Computed values

CoMnScSi₂ (I-4m2) / r²SCAN / interband ε2 (3 eV) 13 / interband ε2 (5 eV) 9.1
Al₅CrRu₆ (Cmmm) / r²SCAN / interband ε2 (0.5 eV) 60 / interband ε2 (0.75 eV) 32 / interband ε2 (1 eV) 28 / interband ε2 (1.25 eV) 23 / interband ε2 (1.5 eV) 27 / interband ε2 (2 eV) 24
Ga₃La₂Pt₄Rh (P-4m2) / r²SCAN / interband ε2 (3 eV) 10 / interband ε2 (5 eV) 8.9
MgZn6Al2 (Immm) / r²SCAN / interband ε2 (3 eV) 11 / interband ε2 (5 eV) 1.9
CaPtSn₃ (I4mm) / r²SCAN / interband ε2 (3 eV) 15 / interband ε2 (5 eV) 6.2
LaPd2PtP (P4/nmm) / r²SCAN / interband ε2 (0.5 eV) 35 / interband ε2 (0.75 eV) 56 / interband ε2 (1 eV) 33 / interband ε2 (1.25 eV) 22 / interband ε2 (1.5 eV) 20 / interband ε2 (2 eV) 13
CaRh2Ga3 (Cmcm) / r²SCAN / interband ε2 (0.5 eV) 79 / interband ε2 (0.75 eV) 61 / interband ε2 (1 eV) 35 / interband ε2 (1.25 eV) 22 / interband ε2 (1.5 eV) 16 / interband ε2 (2 eV) 12
AlRh₄Zn₂Zr (P4/mmm) / r²SCAN / interband ε2 (0.5 eV) 26 / interband ε2 (0.75 eV) 26 / interband ε2 (1 eV) 24 / interband ε2 (1.25 eV) 25 / interband ε2 (1.5 eV) 24 / interband ε2 (2 eV) 20